Mn3GeH in Pm-3m, #221 by DFT (r2SCAN) => vF (rms) 3.39 10⁵ m/s
WMnP2 in P-3m1 by DFT (r2SCAN) => vF (rms) 4.32 10⁵ m/s
TiNbMo2 in Fm-3m, #225 by DFT (r2SCAN) => vF (rms) 5.67 10⁵ m/s
W2NiB2 in Immm, #71 by DFT (r2SCAN) => vF (rms) 3.89 10⁵ m/s
NbNi3 in Pmmn, #59 by DFT (r2SCAN) => vF (rms) 2.93 10⁵ m/s, ωp,max/ωp,min 1.41
MoCoP in Pnma, #62 by DFT (r2SCAN) => vF (rms) 2.62 10⁵ m/s
MnNiGaGe2 in P4/nmm, #129 by DFT (r2SCAN) => vF (rms) 5.14 10⁵ m/s
CuZr3Te6 in P31m by DFT (r2SCAN) => vF (rms) 4.13 10⁵ m/s
SrPtP in P213, #198 by DFT (r2SCAN) => vF (rms) 2.67 10⁵ m/s
Pd2Te in Cmcm, #63 by DFT (r2SCAN) => vF (rms) 4.68 10⁵ m/s, average in-plane plasma frequency (r2SCAN) 4.31 eV
TiRe2 in P-3m1, #164 by DFT (r2SCAN) => vF (rms) 6.64 10⁵ m/s
BaPtSi in P213, #198 by DFT (r2SCAN) => vF (rms) 5.33 10⁵ m/s